* Cd2 F3 H1 [#224]: GGA-PBE electron effective mass 0.87 m_e